Simulation summary

With DFT-PBEsol, we obtain for a F substitutional on S complexed with a C substitutional on S in molybdenite (molybdenum disulfide) [P6₃/mmc, no. 194] (2H polytype, at the measured lattice, charge -1, Cs symmetry) a mean separation of the defect's carbon atom from 3 neighbouring molybdenum atoms of 1.975 Å and a mean separation of the defect's fluorine atom from 2 neighbouring molybdenum atoms of 2.210 Å.